Relaxed structures from a DFT study of interstitial In near the interface of amorphous HfO2 on amorphous InGaZn4O7

They can include metastable forms and reference structures, such as a clean host or a free molecule. Learned potentials proposed many of the starting structures, and made any amorphous part.

A periodic cell (Ga11Hf40In12O157Zn44, charge +1), relaxed in r2SCAN:
264
Lattice="11 0 0 0 11 0 0 0 26.5684" pbc="T T T"
O 4.385 8.631 0.091
O 2.943 6.487 0.637
O 10.944 7.141 0.558
In 1.476 2.572 0.81
O 6.75 8.992 0.914
O 9.699 9.518 0.891
Zn 0.12 10.829 1.031
Zn 7.292 7.135 1.113
O 6.15 5.562 1.331
Zn 5.892 1.848 1.443
Zn 2.842 8.393 1.374
O 1.849 9.995 1.382
O 5.195 0.03 1.467
O 1.312 4.519 1.46
In 7.97 10.544 1.576
Zn 3.326 0.115 2.007
O 10.845 1.619 1.985
Zn 4.388 6.008 1.954
Zn 10.129 7.948 2.161
O 7.784 1.491 2.275
O 2.613 1.886 2.432
Zn 5.5 9.234 2.496
O 5.371 3.266 2.623
O 8.885 4.17 2.639
Ga 9.287 2.408 2.731
Zn 6.9 4.385 2.717
O 8.394 7.285 2.776
O 4.238 7.834 2.812
Zn 1.454 5.218 3.213
O 3.426 5.481 3.645
O 0.093 6.55 3.606
O 7.044 10.013 3.561
Zn 0.964 1.845 3.672
In 3.69 3.235 3.743
O 4.026 10.549 3.838
O 10.255 9.246 3.883
In 9.011 5.727 4.102
Zn 5.77 0.274 4.389
O 1.671 3.543 4.404
Zn 8.146 8.688 4.396
O 9.938 1.904 4.478
Ga 3.702 7.155 4.516
O 7.077 4.849 4.639
Ga 0.403 8.007 4.686
O 2.211 8.371 4.652
Zn 10.025 10.991 4.675
Ga 2.773 10.109 5.043
O 1.331 0.378 5.07
O 4.913 2.047 5.056
Zn 6.266 3.354 5.505
O 8.224 7.224 5.621
O 9.997 4.956 5.836
O 5.012 7.424 5.762
Zn 0.987 4.621 5.909
Zn 9.508 3.064 6.085
Zn 6.5 6.147 6.09
O 8.825 10.428 6.103
O 2.287 5.951 6.426
O 6.027 10.871 6.363
O 10.96 7.908 6.455
Ga 1.159 1.378 6.641
O 7.752 2.404 6.704
O 3.524 9.914 6.72
Zn 4.537 1.183 6.758
Zn 5.392 9.012 6.844
O 5.391 4.554 6.893
Ga 7.643 0.53 6.981
O 0.386 2.997 6.965
Zn 10.161 9.555 7.204
In 9.383 6.544 7.277
Zn 3.799 5.405 7.534
O 0.016 0.288 7.614
O 2.728 1.272 7.609
Zn 1.532 7.254 7.557
O 7.552 5.69 7.939
O 5.21 2.14 8.346
Ga 2.701 10.353 8.345
In 6.704 3.675 8.409
O 6.402 8.453 8.447
O 10.877 5.741 8.615
Zn 0.742 3.987 8.706
O 9.632 8.416 8.722
O 1.765 8.732 8.664
O 7.551 0.227 8.848
O 2.694 4.309 8.922
Zn 3.39 2.511 9.078
O 4.208 6.745 9.123
Ga 0.122 0.944 9.338
Zn 5.673 0.636 9.456
O 4.205 10.412 9.508
In 6.457 6.512 9.551
In 7.953 9.278 9.614
O 1.66 0.032 9.783
O 8.261 3.289 9.752
Zn 4.542 8.543 9.846
O 0.296 2.599 9.945
In 0.265 9.139 10.116
O 5.574 4.609 10.197
O 9.884 10.903 10.229
Zn 8.263 1.485 10.384
Ga 10.323 6.038 10.35
In 3.472 5.389 10.59
O 8.436 6.207 10.675
O 6.359 1.595 11.021
O 3.58 2.014 10.968
O 0.5 7.278 11.023
O 6.112 8.038 11.049
Zn 8.396 4.28 11.381
Zn 5.35 3.146 11.473
In 3.005 10.927 11.463
O 10.405 4.659 11.607
O 8.814 8.908 11.559
O 3.662 8.904 11.738
Zn 10.688 2.72 11.784
O 2.151 4.587 12.118
O 1.113 9.921 12.07
Zn 1.978 8.06 12.161
Zn 9.751 10.643 12.203
O 9.08 1.573 12.286
Zn 2.429 2.698 12.314
O 4.006 6.321 12.378
Zn 8.474 7.057 12.417
Zn 7.166 9.184 12.505
In 6.064 0.308 12.632
Ga 4.976 7.806 12.669
Zn 0.525 5.455 13.039
O 0.863 1.783 13.051
O 4.072 0.583 13.332
O 5.117 3.853 13.279
O 8.172 4.131 13.351
O 6.651 7.082 13.43
Zn 3.425 4.979 13.693
O 1.424 7.134 13.713
Zn 6.482 5.097 13.813
Ga 8.363 2.337 13.889
O 9.628 6.639 13.861
Zn 0.925 10.866 13.866
O 10.106 9.934 13.971
O 6.623 1.734 14.093
O 2.898 2.941 14.327
Zn 10.77 8.12 14.343
O 4.535 8.298 14.539
O 7.206 9.505 14.47
O 10.891 4.243 14.596
Hf 4.793 2.308 14.813
O 2.162 9.72 14.909
Zn 4.062 10.26 14.855
Hf 1.042 2.643 15.039
O 9.417 1.57 15.213
Hf 9.255 5.24 15.318
Hf 2.573 7.662 15.371
O 3.038 5.697 15.491
Hf 8.782 10.235 15.525
O 7.223 5.828 15.56
Hf 6.595 7.811 15.572
O 0.972 0.82 15.708
O 4.714 0.691 16.102
O 8.163 3.714 16.143
O 5.012 3.761 16.127
O 0.686 7.803 16.133
O 8.519 8.241 16.22
O 7.586 0.447 16.615
O 10.334 9.881 16.74
O 1.831 3.295 16.806
Hf 1.381 10.218 16.949
O 5.357 6.571 16.991
O 5.886 9.097 17.023
O 9.794 5.937 17.077
O 2.995 8.756 17.09
Hf 8.765 2.085 17.213
Hf 3.327 4.665 17.241
Hf 6.596 4.71 17.37
Hf 10.23 7.892 17.561
Hf 5.853 0.064 17.712
O 10.239 3.47 18.053
O 1.97 0.663 18.158
Hf 4.492 7.922 18.196
O 10.152 0.978 18.311
O 7.256 2.868 18.311
O 2.964 6.287 18.409
Hf 0.901 2.267 18.526
O 4.894 4.322 18.543
O 7.683 5.814 18.701
O 0.626 9.155 18.66
O 8.871 8.636 18.974
O 4.693 9.897 18.986
O 7.435 0.251 19.082
O 5.106 1.518 19.229
O 2.302 3.835 19.195
Hf 9.557 5.079 19.177
O 0.152 6.608 19.185
Hf 9.295 10.616 19.614
O 5.631 7.42 19.846
Hf 4.189 3.27 20.119
Hf 1.77 5.661 20.143
Hf 7.188 2.014 20.331
Hf 7.67 7.687 20.303
O 8.628 3.63 20.388
O 0.598 2.022 20.515
Hf 1.149 8.897 20.519
Hf 4.381 0.018 20.591
O 2.684 7.546 20.749
O 2.424 10.403 20.687
O 10.904 4.651 20.79
O 8.951 1.143 20.869
O 8.931 6.368 20.955
O 10.839 10.383 21.043
O 5.899 3.45 21.124
O 3.352 1.73 21.197
O 3.503 4.937 21.259
O 8.319 9.525 21.299
O 6.157 0.563 21.485
Hf 9.98 2.763 21.6
Hf 4.693 7.375 21.7
Hf 1.586 0.847 21.901
O 4.748 9.445 21.87
O 10.951 7.935 22.042
O 6.723 7.96 22.168
O 1.371 5.864 22.36
Hf 10.164 5.905 22.507
O 7.849 2.565 22.69
O 5.721 5.886 22.667
Hf 6.633 10.018 22.696
O 1.632 3.084 22.866
Hf 9.936 9.877 22.892
O 10.807 1.138 22.991
Hf 6.508 4.075 23.006
O 1.474 9.697 23.014
Hf 2.84 4.532 23.172
O 10.266 3.946 23.255
O 3.591 7.395 23.396
O 8.253 5.488 23.478
Hf 1.545 7.659 23.462
O 4.582 3.462 23.624
O 8.299 10.895 23.553
O 2.451 0.904 23.783
O 8.863 8.262 23.779
Hf 7.108 7.093 24.119
O 5.71 0.627 24.27
Hf 0.443 2.478 24.529
O 10.946 6.73 24.498
O 6.097 8.92 24.49
Hf 7.741 1.502 24.647
O 2.434 5.702 24.811
O 10.728 9.748 24.822
Hf 4.064 1.865 24.877
O 7.138 3.57 24.998
Zn 9.087 4.167 24.951
Hf 1.819 10.42 25.032
O 9.504 2.116 25.175
O 5.603 6.125 25.269
O 2.098 8.401 25.293
O 2.351 2.976 25.476
Hf 3.911 7.16 25.457
Hf 9.838 8.125 25.664
O 3.641 0.044 25.826
O 10.946 4.135 25.773
O 8.175 7.03 25.931
O 0.821 0.929 26.043
Hf 5.565 10.202 26.053
O 7.306 0.378 26.294
Zn 5.883 4.413 26.292
O 5.036 2.647 26.423
Hf 1.076 5.682 26.387

A periodic cell (Ga11Hf40In12O157Zn44, charge +1), relaxed in r2SCAN:
264
Lattice="11 0 0 0 11 0 0 0 26.5684" pbc="T T T"
O 4.406 8.618 0.095
O 2.948 6.495 0.642
O 10.961 7.132 0.582
In 1.547 2.542 0.803
O 6.785 8.974 0.913
O 9.725 9.514 0.899
Zn 0.148 10.822 1.011
Zn 7.334 7.112 1.13
Zn 2.835 8.401 1.333
Zn 5.92 1.822 1.438
O 1.34 4.492 1.442
O 6.177 5.528 1.35
O 5.202 0.004 1.506
O 1.855 9.994 1.459
In 7.997 10.531 1.578
Zn 4.413 6.024 1.91
O 10.907 1.617 1.956
Zn 3.344 0.076 2.081
Zn 10.18 7.963 2.193
O 7.834 1.482 2.252
O 2.661 1.878 2.455
Zn 5.562 9.221 2.491
Ga 9.345 2.381 2.689
O 8.926 4.145 2.685
Zn 6.955 4.36 2.707
O 5.481 3.166 2.754
O 8.428 7.288 2.796
O 4.282 7.848 2.782
Zn 1.467 5.196 3.184
O 3.449 5.478 3.596
O 7.061 10.019 3.588
Zn 1.013 1.844 3.674
O 0.128 6.517 3.655
In 3.72 3.236 3.753
O 10.317 9.18 3.905
O 4.014 10.561 3.937
In 9.05 5.742 4.107
Zn 5.758 0.285 4.389
O 10.022 1.846 4.42
O 1.706 3.552 4.401
Ga 3.657 7.179 4.412
Zn 8.246 8.761 4.466
O 2.217 8.405 4.582
O 7.097 4.871 4.653
Zn 10.195 10.936 4.702
Ga 0.445 7.948 4.775
O 1.337 0.363 5.131
Ga 2.773 10.094 5.143
O 4.908 2.061 5.15
Zn 6.251 3.381 5.426
O 8.229 7.234 5.659
O 10.011 4.964 5.849
O 4.918 7.336 5.779
Zn 9.641 3.042 5.931
Zn 1.03 4.684 5.88
O 8.921 10.325 6.048
Zn 6.579 6.171 6.061
O 2.167 6.134 6.333
O 5.988 10.835 6.362
O 7.873 2.306 6.528
O 10.993 7.948 6.545
Ga 1.234 1.374 6.701
O 5.263 4.62 6.84
Zn 5.319 9.006 6.848
Ga 7.695 0.396 6.877
Zn 4.643 1.248 6.891
O 0.46 3.014 6.903
O 3.406 9.727 6.855
Zn 3.943 6.074 7.089
In 9.429 6.612 7.303
Zn 10.214 9.583 7.396
O 2.836 1.261 7.63
O 0.012 0.384 7.688
Zn 1.632 7.421 7.75
O 7.651 5.488 7.915
In 7.35 3.416 8.263
O 5.543 2.2 8.443
Zn 4.481 3.87 8.443
O 6.263 8.21 8.357
Ga 2.692 10.356 8.498
Zn 0.625 3.992 8.612
O 7.602 0.165 8.687
O 10.771 5.691 8.692
O 3.423 6.969 8.791
O 9.374 8.402 8.756
O 1.341 9.064 8.752
O 2.632 4.141 8.997
Ga 0.199 0.884 9.446
Zn 5.75 0.58 9.588
Zn 2.611 2.264 9.562
In 6.699 6.383 9.58
O 4.253 10.246 9.615
Zn 4.597 8.306 9.68
O 8.569 3.066 9.849
In 7.679 9.298 9.822
O 1.946 0.415 9.907
O 0.494 2.601 9.951
O 5.208 4.932 10.041
In 10.92 8.972 10.356
O 9.991 10.948 10.38
Zn 8.291 1.273 10.467
In 3.154 5.638 10.481
Ga 10.287 5.91 10.458
O 8.435 6.076 10.822
O 6.224 7.998 10.898
O 3.88 2.065 11.03
O 0.593 7.096 11
O 6.918 0.01 11.107
In 5.737 3.173 11.445
Zn 8.422 4.157 11.547
O 9.007 8.866 11.517
O 3.72 7.354 11.616
In 3.307 10.931 11.595
O 10.456 4.546 11.698
Zn 10.761 2.623 11.804
O 1.482 9.82 11.999
O 2.37 4.699 12.212
Zn 2.001 7.994 12.202
Zn 9.413 10.617 12.326
O 9.104 1.585 12.376
Zn 2.688 2.676 12.508
Zn 8.297 7.346 12.492
Ga 5.189 7.997 12.601
O 4.776 9.799 12.626
O 0.983 1.813 13.049
Zn 6.428 10.835 12.995
Zn 0.548 5.429 13.093
O 5.055 4.023 13.33
O 6.557 7.013 13.396
O 3.742 0.97 13.47
O 8.201 4.108 13.524
O 9.561 6.646 13.837
O 1.423 7.089 13.775
Zn 1.017 10.856 13.762
O 6.544 1.649 13.876
Ga 8.295 2.292 13.944
Zn 3.401 4.977 13.884
Zn 6.505 5.088 13.931
O 10.197 9.948 13.956
O 7.178 9.59 14.315
Zn 10.732 8.086 14.358
O 2.869 3.129 14.498
O 10.909 4.262 14.637
O 4.515 8.12 14.63
Zn 4.088 10.269 14.617
Hf 4.774 2.225 14.779
O 2.216 9.718 14.892
Hf 1.025 2.637 15.068
O 9.387 1.561 15.246
Hf 9.244 5.242 15.307
Hf 2.588 7.707 15.419
Hf 6.524 7.83 15.532
Hf 8.761 10.273 15.462
O 3.021 5.739 15.593
O 7.231 5.872 15.598
O 0.958 0.789 15.666
O 4.739 0.645 16.058
O 0.648 7.931 16.149
O 8.478 8.299 16.129
O 5.013 3.734 16.152
O 8.152 3.731 16.208
O 7.54 0.466 16.559
O 10.243 9.947 16.754
O 1.778 3.267 16.863
Hf 1.322 10.218 16.918
O 5.388 6.576 17.022
O 5.867 9.098 17.001
O 9.78 5.973 17.078
O 2.933 8.739 17.174
Hf 8.731 2.074 17.257
Hf 3.325 4.601 17.262
Hf 6.581 4.716 17.387
Hf 10.154 7.935 17.533
Hf 5.844 0.054 17.692
O 1.935 0.64 18.145
O 10.227 3.479 18.076
Hf 4.483 7.908 18.205
O 10.148 1.002 18.335
O 7.239 2.877 18.352
O 2.979 6.244 18.436
Hf 0.887 2.251 18.546
O 4.895 4.312 18.575
O 7.686 5.825 18.746
O 0.478 9.225 18.683
O 8.787 8.632 18.943
O 7.479 0.278 19.029
O 4.727 9.871 18.997
O 5.1 1.493 19.23
O 2.313 3.805 19.224
Hf 9.571 5.087 19.184
O 0.17 6.637 19.208
Hf 9.32 10.588 19.6
O 5.61 7.387 19.856
Hf 4.193 3.245 20.136
Hf 1.787 5.653 20.138
Hf 7.2 1.994 20.333
Hf 7.654 7.636 20.284
O 8.634 3.622 20.41
O 0.604 1.998 20.542
Hf 1.125 8.864 20.493
Hf 4.381 10.987 20.592
O 2.419 10.366 20.666
O 10.915 4.641 20.793
O 2.681 7.535 20.753
O 8.96 1.115 20.874
O 8.95 6.362 20.969
O 5.904 3.419 21.144
O 10.848 10.365 21.064
O 3.354 1.696 21.202
O 3.514 4.928 21.278
O 8.33 9.5 21.296
O 6.172 0.526 21.471
Hf 9.984 2.739 21.601
Hf 4.691 7.35 21.707
Hf 1.594 0.807 21.903
O 4.755 9.42 21.877
O 10.955 7.928 22.059
O 6.729 7.928 22.164
O 1.375 5.855 22.378
Hf 10.18 5.882 22.504
O 7.858 2.537 22.709
O 5.723 5.869 22.699
Hf 6.656 9.981 22.672
O 1.636 3.069 22.881
Hf 9.94 9.863 22.896
O 10.824 1.108 23.019
Hf 6.514 4.055 23.01
O 1.494 9.691 23.017
Hf 2.843 4.515 23.183
O 10.267 3.923 23.257
O 3.591 7.39 23.403
O 8.259 5.467 23.488
Hf 1.548 7.654 23.467
O 4.59 3.45 23.642
O 8.299 10.87 23.563
O 2.511 0.882 23.768
O 8.862 8.248 23.797
Hf 7.119 7.075 24.126
O 5.715 0.635 24.293
Hf 0.436 2.477 24.535
O 10.961 6.721 24.518
O 6.104 8.909 24.49
Hf 7.751 1.484 24.645
O 2.449 5.692 24.825
O 10.745 9.723 24.823
Hf 4.08 1.85 24.886
O 7.132 3.545 25.007
Zn 9.081 4.159 24.953
Hf 1.838 10.416 25.008
O 9.505 2.106 25.198
O 5.614 6.12 25.298
O 2.113 8.402 25.303
O 2.354 2.97 25.466
Hf 3.921 7.154 25.452
Hf 9.851 8.108 25.675
O 3.65 0.032 25.846
O 10.938 4.14 25.77
O 8.193 6.999 25.942
O 0.846 0.915 26.03
Hf 5.574 10.189 26.052
O 7.297 0.377 26.313
Zn 5.883 4.398 26.286
Hf 1.078 5.671 26.382
O 5.005 2.654 26.476

A periodic cell (Ga11Hf40In12O157Zn44, charge +1), relaxed in r2SCAN:
264
Lattice="11 0 0 0 11 0 0 0 26.5684" pbc="T T T"
O 4.386 8.605 0.161
O 10.981 7.098 0.503
O 3.004 6.448 0.635
O 9.757 9.463 0.847
In 1.498 2.485 0.879
O 6.762 8.94 0.94
Zn 7.359 7.091 1.046
Zn 0.204 10.745 1.04
O 6.226 5.518 1.279
Zn 5.939 1.777 1.437
O 1.333 4.456 1.479
Zn 2.893 8.308 1.492
O 1.883 9.904 1.518
In 8.015 10.465 1.544
O 5.204 10.967 1.521
Zn 4.463 5.933 1.939
O 10.894 1.521 2.017
Zn 3.358 0.012 2.135
Zn 10.208 7.876 2.144
O 7.823 1.392 2.25
O 2.663 1.797 2.48
Zn 5.547 9.113 2.543
O 5.41 3.226 2.562
O 8.927 4.05 2.628
Zn 6.949 4.327 2.673
O 8.466 7.168 2.713
Ga 9.321 2.286 2.751
O 4.296 7.711 2.871
Zn 1.522 5.099 3.247
O 3.504 5.32 3.57
O 0.142 6.437 3.607
O 7.114 9.906 3.589
Zn 1.006 1.731 3.719
In 3.779 3.129 3.761
O 10.263 9.091 3.932
O 4.07 10.463 3.961
In 9.104 5.609 4.066
Zn 8.207 8.511 4.305
Zn 5.845 0.135 4.442
O 1.743 3.417 4.44
O 9.928 1.756 4.486
O 2.239 8.27 4.529
O 7.144 4.779 4.615
Ga 3.669 6.94 4.578
Ga 0.451 7.87 4.735
Zn 10.093 10.833 4.757
O 5.099 1.94 5.007
O 1.312 0.207 5.061
Ga 2.79 9.952 5.107
Zn 6.439 3.248 5.463
O 8.349 7.092 5.58
O 5.083 7.3 5.717
O 10.067 4.819 5.823
Zn 1.043 4.531 5.915
Zn 6.554 6.06 6.046
Zn 9.539 2.931 6.073
O 2.399 5.948 6.097
O 9.052 10.412 6.343
O 6.055 10.773 6.455
Ga 1.238 1.208 6.64
O 0.233 7.787 6.551
Zn 4.755 1.302 6.801
O 7.784 2.32 6.802
O 5.282 4.263 6.79
O 3.33 9.451 6.833
O 0.391 2.788 6.911
Zn 5.353 8.88 6.863
Ga 7.704 0.431 7.02
Zn 3.686 5.126 7.321
In 9.46 6.415 7.252
O 2.924 1.115 7.378
Zn 2.17 7.568 7.366
Zn 10.371 9.356 7.388
O 0.475 10.943 7.771
O 7.48 5.493 7.881
O 6.546 8.335 8.303
Ga 2.737 10.449 8.434
In 6.44 3.65 8.461
O 5.215 1.926 8.604
O 3.626 6.696 8.555
Zn 0.468 3.654 8.718
O 10.518 5.321 8.717
O 9.598 8.059 8.665
O 2.425 4.003 8.784
O 7.705 0.219 8.915
O 1.924 8.816 8.946
Zn 3.266 2.278 9.212
In 6.464 6.509 9.438
Ga 0.276 0.625 9.506
In 8.079 9.172 9.484
O 4.242 10.212 9.603
Zn 5.824 0.418 9.661
O 10.449 2.24 9.714
O 2.067 0.675 9.846
Zn 4.061 8.256 9.753
Zn 8.481 1.699 9.988
O 5.171 4.818 9.978
In 3.057 5.427 10.249
Ga 9.957 5.881 10.342
O 10.291 10.287 10.272
O 7.272 3.174 10.402
In 0.682 8.758 10.539
O 8.145 6.175 10.813
O 5.76 7.855 10.838
O 3.751 2.25 11.153
O 0.013 7.027 11.285
O 3.218 7.244 11.289
Zn 5.309 3.464 11.423
O 8.168 9.076 11.54
In 3.648 0.052 11.636
O 5.912 0.25 11.599
O 10.116 4.459 11.59
Zn 8.121 4.353 11.745
O 8.891 1.263 11.836
Zn 10.395 2.571 11.78
O 1.975 4.722 11.935
O 1.711 9.97 12.052
Zn 9.465 10.426 12.082
Zn 2.279 2.813 12.235
Ga 4.934 7.236 12.376
Zn 6.366 9.452 12.403
Zn 8.214 7.327 12.491
Zn 2.467 8.327 12.76
O 4.799 5.468 12.909
Zn 0.265 5.675 12.87
O 4.326 9.081 12.856
O 0.711 1.93 13.004
In 7.115 1.209 13.092
O 5.597 2.84 13.268
O 6.479 7.573 13.515
Zn 2.959 5.242 13.577
O 3.67 0.616 13.709
O 8.043 4.467 13.658
O 9.593 6.883 13.755
O 1.531 7.102 13.825
O 10.207 10.055 13.811
Zn 1.085 10.954 13.768
O 7.244 10.245 14.022
O 2.715 3.251 14.207
Zn 6.114 4.807 14.207
Zn 10.915 8.261 14.297
Ga 8.368 2.822 14.614
O 10.775 4.547 14.62
Hf 4.372 2.265 14.731
Zn 3.846 9.943 14.669
Hf 0.785 2.796 15.003
O 1.851 9.455 15.092
O 2.991 5.733 15.414
Hf 9.296 5.712 15.398
Hf 8.775 10.208 15.353
O 1.304 0.919 15.521
O 9.9 2.103 15.55
O 7.204 5.934 15.577
Hf 6.408 7.819 15.584
O 4.261 8.296 15.644
O 5.044 3.982 15.875
Hf 2.229 7.522 15.916
O 8.394 8.307 15.86
O 0.195 7.208 16.081
O 4.954 1.024 16.175
O 8.165 3.797 16.249
O 7.832 0.649 16.416
O 10.41 9.735 16.488
O 1.732 3.437 16.73
O 6.141 9.342 16.986
Hf 1.253 10.57 17.035
Hf 3.337 4.71 17.076
O 5.563 6.72 17.146
Hf 6.603 4.936 17.419
Hf 8.907 2.181 17.468
O 9.388 6.053 17.466
O 2.488 8.99 17.55
Hf 6.066 0.281 17.592
Hf 10.181 7.986 17.689
O 2.952 6.542 17.828
Hf 4.46 8.284 17.941
O 2.17 0.957 18.138
O 10.483 1.003 18.124
O 10.234 3.542 18.374
O 4.895 4.349 18.401
Hf 1.026 2.484 18.529
O 7.628 3.413 18.644
O 8.602 8.819 18.731
O 4.709 10.187 18.73
O 7.78 0.756 18.84
O 0.129 9.601 18.782
O 7.361 6.015 19.031
O 2.357 4.07 19.12
O 5.316 1.696 19.225
O 0.469 7.138 19.244
Hf 9.107 4.984 19.391
Hf 9.463 10.678 19.604
O 5.484 7.783 19.725
Hf 4.246 3.368 20.054
Hf 1.715 5.777 20.191
Hf 7.581 7.816 20.175
Hf 4.405 0.105 20.433
Hf 1.146 8.909 20.373
O 0.838 2.149 20.522
Hf 7.257 2.126 20.494
O 2.459 10.437 20.492
O 10.881 4.837 20.689
O 2.717 7.601 20.687
O 9.159 1.364 20.769
O 8.992 6.59 20.875
O 8.541 3.839 20.986
O 3.438 1.773 21.143
O 5.882 3.575 21.113
O 8.55 9.575 21.126
O 10.978 10.499 21.129
O 3.558 5.089 21.154
O 6.272 0.454 21.275
Hf 10.267 2.872 21.589
Hf 4.675 7.49 21.59
Hf 1.68 0.787 21.86
O 4.619 9.58 21.854
O 0.033 8.063 22.01
O 6.704 8.175 22.094
O 1.38 5.951 22.306
O 5.8 5.997 22.53
Hf 10.124 6.044 22.517
O 7.487 2.339 22.735
Hf 9.852 9.84 22.785
Hf 6.396 10.163 22.802
O 10.923 1.322 22.906
O 1.771 3.313 22.964
Hf 6.597 4.15 22.983
O 1.77 9.766 22.982
Hf 3.007 4.748 23.119
O 10.326 4.052 23.237
O 3.599 7.271 23.324
O 8.25 5.515 23.431
Hf 1.592 7.752 23.417
O 8.237 10.814 23.536
O 8.941 8.133 23.622
O 4.66 3.567 23.665
O 2.409 1.047 23.797
Hf 7.089 7.146 23.995
O 5.666 0.557 24.209
O 0.009 6.743 24.443
Hf 0.586 2.51 24.514
O 5.964 8.864 24.515
Hf 7.762 1.502 24.649
O 10.801 9.674 24.665
O 2.494 5.692 24.848
Hf 4.076 1.946 24.871
Zn 9.185 4.141 24.935
O 9.57 2.07 25.03
O 7.279 3.608 24.984
Hf 1.879 10.445 24.983
O 5.631 6.098 25.174
O 2.191 8.43 25.251
Hf 3.953 7.172 25.449
O 2.435 2.943 25.634
Hf 9.899 8.092 25.597
O 3.662 0.07 25.802
O 10.998 4.102 25.773
O 8.179 7.112 25.832
O 0.841 0.882 26.04
Hf 5.529 10.176 26.111
Zn 5.974 4.407 26.233
O 7.291 0.321 26.266
O 5.218 2.581 26.349
Hf 1.153 5.623 26.414
